Sr2In7 in P-3m1, No. 164; r²SCAN; atomic volume: 28 Å³/atom
SrRu2B2 in Fddd; r²SCAN; atomic volume: 15 Å³/atom
CrFeAs in P-62m, No. 189; r²SCAN+DMFT at 600 K with a fixed double counting; relative DMFT spectral weight of the magnetic ions at the poorer gap edge (taken as 0 for no gap or a gap set by a wide band): 0.00 %; site-averaged persistent magnetic moment μ_Fe in DMFT: 1.09 μB
fluoborite (Mg3(BO3)F3); r²SCAN; B_0: 117 GPa
Fe5Ge in P4/mmm, No. 123; r²SCAN; maximum magnetic moment on an individual atom: 2.91 μB; net magnetization: 2.07 T; magnitude of the spin polarisation of the Fermi-level density of states: 32 %; energetic preference for ferromagnetism over the lowest-lying alternative ordering: 18 meV per magnetic atom
Au2O3 in Fdd2, No. 43; r²SCAN; modulus of rigidity: 45 GPa; modulus of elasticity in tension: 119 GPa
SrMgF4 in Cmc21, No. 36; HSE06; calculated minimum vertical gap between the valence and conduction bands: 9.15 eV; calculated band gap including spin-orbit coupling: 9.12 eV
NiH in Fm-3m; r²SCAN; reaction energy for H2 evolution: 0.04 eV per molecule; first-step weight loss due to H2 release: 1.69 %